DFT results

Formula  Case  Theory  Remark  O K-edge absorption onset shift relative to the same atom without the defect [eV]  O K-edge absorption centroid shift relative to the same atom without the defect [eV]
amorphous InGaZnO4 (cooled at 270 K/ps)  O atom (neighbours In at 2.09 Å (which has 3 O), In at 2.20 Å (5 O), In at 2.30 Å (6 O); 3.23 Å from the defect) at an O vacancy (charge 0; the missing O was bonded to 3 In and 1 Ga; nearest metals In at 1.5 Å, In at 2.1 Å, In at 2.4 Å, Ga at 2.8 Å and In at 3.7 Å)  r²SCAN with a full core hole  such values missed their lab check; a learned potential made the glass  -0.40  -0.38
a-In-Ga-O (cation ratio In:Ga = 1:2)  O atom (of a hydroxyl; neighbours Ga at 1.93 Å (which has 5 O), In at 2.41 Å (7 O); H at 0.971 Å; 0.97 Å from the defect) at interstitial H (charge +1; as a hydroxyl; nearest metals Ga at 2.3 Å, In at 2.7 Å, Ga at 3.1 Å, In at 3.3 Å and Ga at 3.3 Å)  r²SCAN with half a core hole  such values missed their lab check; a learned potential made the glass  2.52  1.31
a-In-Zn-O (cation ratio In:Zn = 5:1)  O atom (neighbours Zn at 1.86 Å (which has 4 O), Zn at 2.01 Å (5 O), In at 2.12 Å (5 O), In at 2.27 Å (5 O); 2.72 Å from the defect) at an O vacancy (charge 0; the missing O was bonded to 2 In and 2 Zn; nearest metals In at 1.6 Å, Zn at 1.9 Å, In at 2.2 Å, Zn at 2.7 Å and In at 3.8 Å)  r²SCAN with a full core hole  such values missed their lab check; a learned potential made the glass; it may ionize in a larger cell  0.00  -0.03
amorphous In-Ga-Zn oxide (In:Ga:Zn = 1:2:1)  O atom (neighbours Ga at 1.82 Å (which has 4 O), In at 2.11 Å (5 O), In at 2.18 Å (5 O); 3.09 Å from the defect) at an O vacancy (charge 0; the missing O was bonded to 2 In and 1 Ga; nearest metals Zn at 1.5 Å, Ga at 1.8 Å, In at 2.2 Å, In at 2.4 Å and In at 3.7 Å)  r²SCAN with half a core hole  such values missed their lab check; a learned potential made the glass  -0.10  -0.02
amorphous indium gallium zinc oxide with an atomic ratio of In:Ga:Zn = 2:3:1  O atom (neighbours Ga at 1.91 Å (which has 4 O), Ga at 2.12 Å (4 O), In at 2.15 Å (5 O), In at 2.57 Å (6 O); 2.4 Å from the defect) at an O vacancy (charge 0; the missing O was bonded to 2 In and 2 Ga; nearest metals In at 1.9 Å, Ga at 1.9 Å, Ga at 2.4 Å, In at 2.4 Å and In at 3.6 Å)  r²SCAN with half a core hole  such values missed their lab check; a learned potential made the glass  -0.32  -0.52
a-In-Zn-O (cation ratio In:Zn = 1:3)  O atom (neighbours Zn at 1.85 Å (which has 3 O), Zn at 1.89 Å (4 O), Zn at 1.89 Å (4 O); 3.74 Å from the defect) at an O vacancy (charge 0; the missing O was bonded to 1 In and 3 Zn; nearest metals Zn at 1.8 Å, Zn at 1.9 Å, In at 2.2 Å, Zn at 2.8 Å and Zn at 3.4 Å)  r²SCAN with half a core hole  such values missed their lab check; a learned potential made the glass  -0.20  0.01
amorphous Ga2O3 (a-Ga2O3)  O atom (neighbours Ga at 1.77 Å (which has 4 O), Ga at 1.78 Å (4 O); 1.89 Å from the defect) at an O vacancy (charge +2; the missing O was bonded to 3 Ga; nearest metals Ga at 2.4 Å, Ga at 2.7 Å, Ga at 2.8 Å, Ga at 3.0 Å and Ga at 3.0 Å)  r²SCAN with half a core hole  such values missed their lab check; a learned potential made the glass  -0.82  -0.11
amorphous In-Zn oxide (In:Zn = 1:1)  O atom (neighbours Zn at 1.87 Å (which has 3 O), Zn at 1.94 Å (4 O), Zn at 2.03 Å (4 O), Zn at 2.14 Å (4 O); 2.28 Å from the defect) at an O vacancy (charge +2; the missing O was bonded to 1 In and 2 Zn; nearest metals Zn at 2.1 Å, Zn at 2.1 Å, In at 2.5 Å, In at 3.4 Å and Zn at 3.5 Å)  r²SCAN with half a core hole  such values missed their lab check; a learned potential made the glass  -0.23  -0.19
a-Ga-Zn-O (cation ratio Ga:Zn = 1:1)  O atom (of a hydroxyl; neighbours Zn at 1.94 Å (which has 4 O), Zn at 2.08 Å (4 O), Zn at 2.20 Å (4 O); H at 0.968 Å; 0.97 Å from the defect) at interstitial H (charge +1; as a hydroxyl; nearest metals Zn at 2.3 Å, Zn at 2.4 Å, Zn at 2.4 Å, Zn at 2.6 Å and Ga at 3.6 Å)  r²SCAN with a full core hole  such values missed their lab check; a learned potential made the glass  1.60  0.89
amorphous Ga-Zn oxide (Ga:Zn = 1:5)  O atom (of a hydroxyl; neighbours Zn at 1.92 Å (which has 4 O), Zn at 1.95 Å (4 O); H at 0.991 Å; 0.99 Å from the defect) at interstitial H (charge +1; as a hydroxyl; nearest metals Zn at 2.5 Å, Zn at 2.5 Å, Zn at 2.6 Å, Zn at 2.8 Å and Zn at 2.9 Å)  r²SCAN with half a core hole  such values missed their lab check; a learned potential made the glass; includes a lasting rearrangement of the glass  1.73  1.27
amorphous In-Ga-Zn oxide (In:Ga:Zn = 1:3:6)  O atom (neighbours Zn at 1.95 Å (which has 4 O), Zn at 1.96 Å (4 O), Zn at 2.01 Å (4 O), Zn at 2.11 Å (4 O); 2.0 Å from the defect) at an O vacancy (charge +2; the missing O was bonded to 1 Ga and 3 Zn; nearest metals Zn at 2.0 Å, Zn at 2.1 Å, Zn at 2.1 Å, Ga at 2.5 Å and Zn at 3.2 Å)  LAK with a full core hole on r²SCAN geometries  such values missed their lab check; a learned potential made the glass  0.12  -0.16
a-In-Zn-O (cation ratio In:Zn = 1:5)  O atom (of a hydroxyl; neighbours Zn at 2.01 Å (which has 4 O), Zn at 2.10 Å (4 O), In at 2.15 Å (5 O); H at 0.997 Å; 1.0 Å from the defect) at interstitial H (charge +1; as a hydroxyl; nearest metals Zn at 2.4 Å, Zn at 2.4 Å, Zn at 2.5 Å, Zn at 2.6 Å and Zn at 2.7 Å)  r²SCAN with half a core hole  such values missed their lab check; a learned potential made the glass; includes a lasting rearrangement of the glass  2.13  1.78